Calculated properties

| Formula | Space group | Functional | Remark | Total magnetic moment per atom [μ_B/atom] |
|---|---|---|---|---|
| AlZr4N5 | P3m1 | r2SCAN | - | 0.00 |
| Cs2HfI6 | P-3m1 | r2SCAN | - | 0.00 |
| ErTl | Pm-3m | r2SCAN | 4f moments left out | 0.00 |
| Ni₂SrLi₂N₂ | Cmmm | r²SCAN+rVV10 | - | 0.00 |
| K₂Mg(CO₃)₂ (dipotassium magnesium dicarbonate) | R3̄m | r2SCAN | - | 0.00 |
| Bi₂Pd₂Ba | P4/nmm | r²SCAN+rVV10 | - | 0.00 |
| NbTi₂B₄ | Immm | r2SCAN | - | 0.00 |
| MoBa₂O₅ | P2₁/c | r2SCAN | - | 0.00 |
| TlF (thallium monofluoride) | P4̄3m | r²SCAN+rVV10 | - | 0.00 |
| Sn₅Na | Pmmm | r2SCAN | - | 0.00 |
| PdCaC₃ | P6/mmm | r2SCAN | - | 0.00 |
| ReRuP | Pnma | r2SCAN | - | 0.00 |
| SnNa₂Sb₂ | I4̄2d | r2SCAN | - | 0.00 |
| ScCuBaS₃ | Cmcm | HSE06 | - | 0.00 |
| Na2HgSn | P63/mmc | r2SCAN | - | 0.00 |
| Cs₂UCl₆ (dicesium uranium hexachloride) | P3̄m1 | r²SCAN+rVV10 | the magnetic order is undecided | 0.22 |